Calculations on SnO, doped with 10^16.3 cm⁻³ Na, grown at 300 °C with anion share 1 with our DFT code (r2SCAN) (remark: an upper limit) yield a log10 of the compensating charge density in cm⁻³ of 12. With VASP (PBEsol), we obtain for GaAs, doped with 10^17 cm⁻³ Mg, grown at 400 °C with anion share 0 (remark: an upper limit) a log10 of the compensating charge density in cm⁻³ of 12. Calculations on CuGaO<sub>2</sub> doped to 10^15 cm⁻³ with beryllium and prepared at a growth temperature of 900 °C, a copper share of 1 and an anion share of 0.9 with VASP (PBEsol with hybrid band edges) yield a log10 of the compensating charge density in cm⁻³ of 19.39. Calculations on Cu<sub>2</sub>O containing 10^15.1 Li atoms/cm³, grown at 700 °C and anion richness 1 (0 = anion-poor, 1 = anion-rich) with our DFT code (r2SCAN) yield a log10 of the compensating charge density in cm⁻³ of 14.71.